First-principles data

Formula & Symmetry & Method & Real part of the dielectric function at 633 nm & Optical dielectric constant (imaginary part, 633 nm) \\
\hline
Y$_6$Mg$_5$Ga & Cmmm & r2SCAN meta-GGA & -2.1 & 19 \\
YMg$_3$Zn$_8$ & P3m1 & r2SCAN meta-GGA & -15 & 31 \\
NdMnGeH & P4/nmm & r2SCAN meta-GGA & 9.4 & 18 \\
LaCoPO & P4/nmm & r2SCAN meta-GGA & 2.2 & 9.6 \\
HfZrGe & I4/mmm & r2SCAN meta-GGA & 0.92 & 20 \\
NbPdP & Pnma & r2SCAN meta-GGA & 4.9 & 20 \\
Ta2Ga3Al & C2/m & r2SCAN meta-GGA & 7.4 & 25 \\
ZrAuGe2 & P4/nmm & r2SCAN meta-GGA & -2.7 & 27 \\
PtAuBi6 & R-3 & r2SCAN+rVV10 & -19 & 23 \\
Y$_2$Ir$_3$Si & R$\bar{3}$m & r2SCAN meta-GGA & 3.0 & 22 \\
YScCu & Pnma & r2SCAN meta-GGA & -2.1 & 16 \\
La$_8$GeSe$_3$S$_4$ & R$\bar{3}$m & r2SCAN+rVV10 & 0.21 & 4.7 \\
Cu$_6$Zn$_2$Ga & C2/m & r2SCAN meta-GGA & -14 & 7.2 \\
Pt$_4$AgZn$_8$ & Pmm2 & r2SCAN meta-GGA & -10 & 15 \\
La4Ag2N & I4/mmm & r2SCAN meta-GGA & -4.2 & 15 \\
CrNi$_2$Zn & P4/mmm & r2SCAN meta-GGA & -14 & 37 \\